Computed values

SnSi2GeO8 in C2 (+1.2% uniaxial strain along [010]) was studied in DFT-PBEsol, where its a equals 7.121 Å, its b equals 7.206 Å, its length of lattice vector c equals 7.240 Å, its mass per unit volume equals 3.357 g cm⁻³, its mean NN distance equals 1.666 Å and its shortest bond length from O to its first coordination sphere equals 1.629 Å.

Within DFT-r2SCAN, BaSr$_2$Sn$_3$O$_9$ in P4/mmm (+1.6% uniaxial strain along [110]) is found to have an a of 4.114 Å, a length of lattice vector c of 12.23 Å, a mass per unit volume of 6.522 g cm⁻³, a mean NN distance of 2.209 Å, a shortest bond length from Sr to its first coordination sphere of 2.869 Å and a longest Sr–neighbour distance in the first coordination sphere of 2.938 Å.